When a neutral As atom on N's site in H-covered AlN(0001) (3/4 of top-layer atoms capped by H, 1.00 nm² supercell) is calculated with RPBE//r²SCAN+rVV10 (remark: r2SCAN+rVV10 missed its lab check; includes a rearrangement of the surface), the segregation energy from the sixth atomic layer to the second atomic layer (negative if favourable) is -3.15 eV and the segregation energy from the sixth atomic layer to the fourth atomic layer (negative if favourable) is -0.62 eV.